Calculations on Sc2Ni2Si [No. 71] (-1.5% biaxial strain in the (001) plane) with LDA yield a V/N of 14 Å³ per atom. With BEEF-vdW, we obtain for Sr2BN2Cl [No. 166] a CBM effective mass of 0.43 m_0.